Calculated properties

Compound	System	Method	Remark	Charge state with the lowest formation energy at every Fermi level in the InAs gap [e]
As_In defect near the interface between HfO2 and In-terminated InAs(001)	(2 As, 2 O)-coordinated site in InAs, d = 0.9 Å from interface 2, lower cation-terminated (001) face in contact with HfO2	DFT-r2SCAN	one site in one model; shallow levels aren't counted	2